Computed values

Within PBEsol, YTaSiGe (Pc) (2/2 superlattice) is found to have an electronic density of states near the Fermi level (within about 0.4 eV) of 0.343 states/eV per atom. Within LDA, Mn2Fe2Pt2CoNi (Pm) (1/1 superlattice) (remark: doubtful: the average over energy may be far from the value at the Fermi level itself, and can even change the other way) is found to have an electronic density of states near the Fermi level (within about 0.4 eV) of 1.301 states/eV per atom. CoIrNi2Cu4 (Pc) (2/2 superlattice) was studied in PBE, where its electronic density of states near the Fermi level (within about 0.4 eV) equals 0.938 states/eV per atom, its spin polarization near the Fermi level equals -41.55 % and its maximum local spin moment equals 1.527 Bohr magnetons. Within PBE+D3(BJ), Nb2S2TeSe (R3m) (2/2 superlattice) is found to have an electronic density of states near the Fermi level (within about 0.4 eV) of 0.754 states/eV per atom. Within r2SCAN, tetragonal BaNi2As2 (I4/mmm) is found to have an electronic density of states near the Fermi level (within about 0.4 eV) of 0.712 states/eV per atom. Within r2SCAN, half-Heusler MgCuSn is found to have an electronic density of states near the Fermi level (within about 0.4 eV) of 0.328 states/eV per atom. WVN2 (Pmma) was studied in r2SCAN, where its electronic density of states near the Fermi level (within about 0.4 eV) equals 0.467 states/eV per atom. InGa2N2Sb (Imm2) was studied in revTPSS, where its electronic density of states near the Fermi level (within about 0.4 eV) equals 0.179 states/eV per atom. Ti4CN3 (Cmmm) was studied in LDA, where its electronic density of states near the Fermi level (within about 0.4 eV) equals 0.358 states/eV per atom. TaNbGa6 (Cmmm) (1/1 superlattice) was studied in PBEsol, where its electronic density of states near the Fermi level (within about 0.4 eV) equals 0.232 states/eV per atom. YRhAs (I4_1md) was studied in vdW-DF2, where its electronic density of states near the Fermi level (within about 0.4 eV) equals 0.519 states/eV per atom. Within LDA, Ta3Ti3BSi2 (P31m) (2 + 2 superlattice) is found to have an electronic density of states near the Fermi level (within about 0.4 eV) of 0.619 states/eV per atom. Within PBEsol, CoNi3Al4Si4 (Cm) (2 + 2 superlattice) is found to have an electronic density of states near the Fermi level (within about 0.4 eV) of 0.378 states/eV per atom. Within PBEsol, Cu3Te2 (P4mm) is found to have an electronic density of states near the Fermi level (within about 0.4 eV) of 0.390 states/eV per atom. Within PBE, PdPtBiSn (P-6m2) (2/2 superlattice) (remark: doubtful: the k-mesh, or the interpolation on it, may be too coarse) is found to have an electronic density of states near the Fermi level (within about 0.4 eV) of 0.489 states/eV per atom. Within TPSS, Cd2MgN2 (I4/mmm) is found to have an electronic density of states near the Fermi level (within about 0.4 eV) of 0.242 states/eV per atom. Within WC, TaInS2 (P-6m2) is found to have an electronic density of states near the Fermi level (within about 0.4 eV) of 0.327 states/eV per atom. Within PBEsol, NiPdSi2 (P2_1/m) is found to have an electronic density of states near the Fermi level (within about 0.4 eV) of 0.318 states/eV per atom. ZrTaN2 (C2/m) was studied in TPSS, where its electronic density of states near the Fermi level (within about 0.4 eV) equals 0.335 states/eV per atom. PtPdGe2 (Pmn2_1) was studied in optB88-vdW, where its electronic density of states near the Fermi level (within about 0.4 eV) equals 0.307 states/eV per atom. Within PBEsol, Hf2ZrCBN (Pc) (2/2 superlattice) is found to have an electronic density of states near the Fermi level (within about 0.4 eV) of 0.208 states/eV per atom. Within PBEsol, Ca2ScReO6 (Fm-3m) is found to have an electronic density of states near the Fermi level (within about 0.4 eV) of 0.380 states/eV per atom. Within LAK, CoPtAl2 (P2_1) is found to have an electronic density of states near the Fermi level (within about 0.4 eV) of 0.275 states/eV per atom, a spin polarization near the Fermi level of -28.76 % and a maximum local spin moment of 1.309 Bohr magnetons. NiPt2 (Fm-3m) was studied in RPBE, where its electronic density of states near the Fermi level (within about 0.4 eV) equals 1.315 states/eV per atom, its spin polarization near the Fermi level equals -31.11 % and its maximum local spin moment equals 0.889 Bohr magnetons. WVS2Te2 (P3m1) was studied in r2SCAN, where its electronic density of states near the Fermi level (within about 0.4 eV) equals 0.239 states/eV per atom, its spin polarization near the Fermi level equals -27.54 % and its maximum local spin moment equals 0.947 Bohr magnetons. WNbMo2 (Fm-3m) was studied in r2SCAN, where its electronic density of states near the Fermi level (within about 0.4 eV) equals 0.465 states/eV per atom. Within r2SCAN, TaCuS2 (P6_3mc) is found to have an electronic density of states near the Fermi level (within about 0.4 eV) of 0.044 states/eV per atom. HfTiCN (P3m1) (1/1 superlattice) was studied in LDA, where its electronic density of states near the Fermi level (within about 0.4 eV) equals 0.378 states/eV per atom. Within LDA, Pd (Fm-3m) (remark: doubtful) is found to have an electronic density of states near the Fermi level (within about 0.4 eV) of 1.606 states/eV per atom. Pd2NiPtGe4 (Pm) (2/2 superlattice) was studied in WC, where its electronic density of states near the Fermi level (within about 0.4 eV) equals 0.285 states/eV per atom. Within LDA, C15 HfNi2 (Fd-3m) is found to have an electronic density of states near the Fermi level (within about 0.4 eV) of 0.788 states/eV per atom. Within PBE, MnCoPdNi (Pmmm) is found to have an electronic density of states near the Fermi level (within about 0.4 eV) of 1.147 states/eV per atom, a spin polarization near the Fermi level of -16.67 % and a maximum local spin moment of 3.155 Bohr magnetons.